Calculated properties

HSE gives Co2ZnGe (P4/mmm, no. 123) a density of states within about 0.4 eV of the Fermi level of 0.368 states/eV per atom.
HSE gives the (100) surface of CaPd2GaGe (P4/nmm) (8.3 Å film) a work function of 3.8 eV.
GGA-PBEsol predicts that a (110)-oriented surface of Mg5Hf3 (P4/mmm, no. 123) (11.0 Å film) has a work function of 3.7 eV.
GGA-PBEsol gives a (10-10)-oriented surface of YRuCo2Ga4 (R-3m, no. 166) (3.5 Å film) a surface energy of 1.8 J/m².
HSE predicts that BaVAsO6 (P312, no. 149) has a formation energy of -2.2 eV per atom.
r²SCAN predicts that the point defect Sb_i^{0} in NiAu2Sb6 (P-31m, no. 162) (27-atom cell, from the pure elements) has a formation energy of 1.1 eV.
r²SCAN gives the (001) surface of Ba2CoN2 (I4/mmm) (19.0 Å film) a net magnetic moment of 0.6 μB per atom.
MS-PBEl predicts that a (010)-oriented surface of SrTaF7 (P21/m, no. 11) (10.8 Å film) (remark: doubtful: it includes the strain energy of another functional's geometry) has a surface energy of 0.2 J/m².
DFT-LDA predicts that a (10-10)-oriented surface of InGeO3 (P-31m, no. 162) (13.9 Å film) (remark: doubtful: it includes the strain energy of another functional's geometry) has a surface energy of 1.3 J/m².
TM predicts that TiSnSe4 (C2/m) has a calculated band gap of 0.0 eV.
r2SCAN+SOC gives the point defect Vac_Al^{0} in Ti3MoAl2 (P-3m1, no. 164) (54-atom cell) a density of states within about 0.4 eV of the Fermi level of 0.575 states/eV per atom.
r2SCAN+D3(BJ) predicts that the point defect Vac_Sb^{0} (site 1 of 2) in Sb3Se4 (R-3m, no. 166) (49-atom cell) has a density of states within about 0.4 eV of the Fermi level of 0.299 states/eV per atom.
r²SCAN predicts that the (100) surface of HfIr2In (I4/mmm) (4.3 Å film) (remark: doubtful) has a density of states within about 0.2 eV of the Fermi level of 0.675 states/eV per atom.
GGA-PBEsol gives InGa5N3PAs2 (Cm, no. 8) a formation energy of 0.0 eV per atom.
r²SCAN predicts that the point defect Ni_Nb in LiNbO2 (P63/mmc, no. 194) (1 in 8) has a calculated widest gap near the Fermi level of 0.292 eV and a calculated gap between filled and empty levels of 0.292 eV.
r²SCAN predicts that the point defect Vac_Mg^{0} in MgPtTe (F-43m, no. 216) (24-atom cell, from the pure elements) has a formation energy of 1.2 eV.
GGA-PBEsol gives Zr3TiNb2Sb2 (I4mm) a longitudinal speed of sound in a polycrystal of 5.227 km/s, a transverse speed of sound in a polycrystal of 2.830 km/s and an elastic Debye temperature of 347.9 K.
HISS predicts that the point defect Vac_Bi^{0} in MgCo2BiO6 (R3, no. 146) (40-atom cell) has a net spin moment of the cell of 1 μB and a largest spin moment on one atom of 0.284 μB.
r²SCAN predicts that Cr4InAlC2 (P-6m2) (remark: doubtful: a missing or small moment may come from starting with too little spin, or none) has a density of states within about 0.4 eV of the Fermi level of 0.849 states/eV per atom.
r²SCAN gives In substituting for Ni (6-fold site) in La2Ni2O5 (C2/c) (1 in 8) a net spin moment of the cell of 5 μB and a largest spin moment on one atom of 1.558 μB.
vdW-DF gives a vanadium-on-scandium substitution (13-fold site) in Sc5P4O (I4, no. 79) (1 in 15) a density of states within about 0.4 eV of the Fermi level of 0.260 states/eV per atom, a spin polarisation near the Fermi level of 18.21 %, a net spin moment of the cell of 2.314 μB and a largest spin moment on one atom of 2.115 μB.
SevenNet-0 (machine-learned potential) gives Mg3Y2Cu (P63/mmc, no. 194) an elastic constant C44 of 16.10 GPa, a Poisson's ratio (Hill average) of 0.361, a longitudinal speed of sound in a polycrystal of 4.178 km/s, a transverse speed of sound in a polycrystal of 1.948 km/s and an elastic Debye temperature of 228.4 K.
GGA-PBEsol gives a (101)-oriented surface of ordered Rb2S0.5Se0.5 (P4/mmm, no. 123) (9.0 Å film) an ionization potential of 3.0 eV.
r²SCAN predicts that Ca2MgPd4Sb3 (P-4m2, no. 115) has a lattice constant a of 4.418 Å and a lattice constant c of 11.16 Å.
MVS gives MnFe3Ni (Fmm2, no. 42) a density of states within about 0.4 eV of the Fermi level of 0.723 states/eV per atom, a spin polarisation near the Fermi level of -48.13 % and a largest spin moment on one atom of 3.184 μB.
GGA-PBEsol predicts that Na2Li2ZrSO3 (Cm) has a formation energy of -2.1 eV per atom.
r2SCAN+SOC gives Pd5Sn (C2/m) a density of states within about 0.2 eV of the Fermi level of 0.613 states/eV per atom.
GAM gives ordered Sn0.75Ge0.25S0.25Se1.75 (P3m1, no. 156) a calculated widest gap near the Fermi level of 0.398 eV and a calculated gap between filled and empty levels of 0.398 eV.
HSE predicts that the point defect Sb_In in chalcopyrite AgInTe2 (1 in 10) has a substitution energy of 1.8 eV.
HSE predicts that a (100)-oriented surface of CaPdBi (Pnma, no. 62) (11.1 Å film) (remark: doubtful: the cells may differ in a second way, such as a distortion that only some of them made, so their differences needn't come from the stated change) has a density of states within about 0.2 eV of the Fermi level of 0.360 states/eV per atom.
r²SCAN predicts that a neutral Ta vacancy in ZrTaSi (P4/nmm) (24-atom cell, from the pure elements) has a formation energy of 2.3 eV.
DFT-LDA predicts that L10 FeNi (P4/mmm) has a density of states within about 0.4 eV of the Fermi level of 0.986 states/eV per atom, a spin polarisation near the Fermi level of -2.61 % and a largest spin moment on one atom of 2.321 μB. As measured, Fe0.5Ni0.5 (alloy, Fm-3m) has an ordered moment of 2.6 μB (for Fe, neutron diffraction and magnetometry).